Simulation summary

formula  space group  case  functional  remark  result
single gas-phase pair of neutral Mg and Ca atoms  -  lowest electronic state found, the interaction energy over the bare nuclei's repulsion  scalar-relativistic r2SCAN  not checked against measurements  screening function (2.6 Å apart) 0.000665; screening function (2.8 Å apart) 0.000458; screening function (3 Å apart) 0.000179; screening function (3.25 Å apart) -3.97e-05; screening function (3.5 Å apart) -0.000154
single gas-phase pair of neutral O and Zn atoms  -  lowest electronic state found, positive if the Zn end is positive  scalar-relativistic r2SCAN  -  dipole moment (0.4 Å apart) -0.62 D; dipole moment (0.45 Å apart) -1.02 D; dipole moment (0.5 Å apart) -1.30 D; dipole moment (0.6 Å apart) -1.62 D; dipole moment (0.7 Å apart) -1.61 D; dipole moment (0.8 Å apart) -1.13 D
low quartz (silicon dioxide)  -  Si-site Mg next to O-site N, charge +1, spin 1, about C1 symmetry, nucleus: Si with 3 O at 1.59 to 1.60 Å and 1 N at 1.93 Å, 1.93 Å from the atom with the most spin  r2SCAN on HSE06 geometries  the isotropic part lacks core polarization  isotropic ²⁹Si hyperfine coupling a -18.1 MHz; axial ²⁹Si hyperfine coupling b (A∥ = a + 2b) -2.46 MHz
gas-phase reaction CH3C(O)OH + Si(NH2)4 → NH3 + Si(NH2)3(OC(O)(CH3))  -  second reactant: a molecular model of an amino group; surface modeled: silicon nitride  r2SCAN-D4//ωB97X-D3(BJ)  not checked against measurements  activation enthalpy at 298 K (from separated reactants, singlet path) -28.8 kJ/mol
inward diffusion of F at the Ru(0001) surface  -  1.7 F atoms/nm², from its most stable site on the surface to that 2.15 to 4.3 Å deep  RPBE + harmonic transition-state theory on rescaled rev-vdW-DF2 geometries and vibrations  not checked against measurements  log10 of the rate constant in s⁻¹ (200 °C) -71.2; log10 of the rate constant in s⁻¹ (300 °C) -56.8; log10 of the rate constant in s⁻¹ (400 °C) -46.7
subsurface interstitial P under the Al/Sc-terminated Al3Sc(111) surface  -  1.1 P atoms/nm², most stable site 2.15 to 4.3 Å deep  rev-vdW-DF2  this method missed its lab check on pure metals; a host atom moved far off its site; metastable, as a structure with a displaced host atom lies over 1 eV lower  absorption energy (P taken from gaseous PH3 minus 3/2 H2, negative if exothermic) 0.97 eV; energy relative to P on the surface 2.33 eV
rupture of the Si–N linkage of Si(OH)₃–NHSiF₃ (a molecular model of silicon nitride) on reaction with the F⁻ ion in water  -  3 further explicit waters, etchant at 1 mol/L, associative path  PBE0-D3(BJ)/SMD//B3LYP-D4  this method missed its lab check; the change with temperature is unreliable; ωB97M-V's Si-N barriers are far below those from measured etch rates  log10 of the Eyring rate per bond in s⁻¹ (80 °C, 1 mol/L of etchant) 0.7
α-aluminium oxide  R3̄c  Ir in an interstitial position, net spin 0 μB at charge -1 and 1 μB at charge -2  hybrid DFT (HSE06)  the same atoms are lower as another defect; from an extrapolated curve; such values missed their lab check  relaxation energy (charge -2, from the geometry of charge -1) 2.55 eV